DFT results

C on N's site next to Hf on Al's site in wurtzite AlN (P63mc) (in its lowest form at each charge) was studied in r²SCAN (remark: not checked against measurements), where its transition level ε(0/+1) measured from the VBM equals 0.57 eV, its pressure coefficient of the (+1/0) charge transition level with respect to the valence band edge equals 1 meV/GPa and its pressure coefficient of the depth of the (+1/0) charge transition level below the conduction band edge equals 41 meV/GPa.
RhF6 adsorbed on Si-terminated MnP-type RhSi(011) (axes b < a < c) precovered with 20.2 Rh per nm² (1.58 nm² cell) was studied in r²SCAN+rVV10//rev-vdW-DF2 (remark: the same calculation in rev-vdW-DF2 missed its lab check on clean surfaces; an adsorbed state may be short-lived; it may split as it lands), where its shift in adsorption energy vs. the clean surface (positive if weaker) equals 0.31 eV.